{"compound": "cubic Mg₂RhAs (magnesium rhodium arsenide)", "space_group": "F4̄3m", "method": "DFT-r2SCAN", "formation energy [eV atom⁻¹]": -0.3}